Calculated properties

Compound & Space group & Method & Average QTAIM atomic volume of Sc [Å³] & Average QTAIM atomic volume of Co [Å³] & Average QTAIM atomic volume of Zn [Å³] \\
\hline
orthorhombic ZnCoSc$_3$ & Fmmm, orthorhombic & r2SCAN & 13.0 & 26.1 & 27.4 \\